DFT results

Calculations on the aqueous oxidation of the Si-H bond of Si-H at a corner of a ten-atom cage cut from silicon and capped with H, as on a (111) face (a cluster model of silicon) by H2SO5 (3 further explicit waters, etchant at 1 mol/L, its parts already together, one-step oxidation) with PBE0-D3(BJ)/SMD//B3LYP-D4 (remark: this method missed its lab check; B3LYP-D4 and ωB97M-V disagree, so the saddle may be misplaced) yield a maximum Gibbs energy rise from the reactants or any minimum to a later transition state at 25 °C of 100.8 kJ mol⁻¹ and a log₁₀(k_TST/s⁻¹) per bond (25 °C, [preassociated etchant] = 1 M) of -4.9.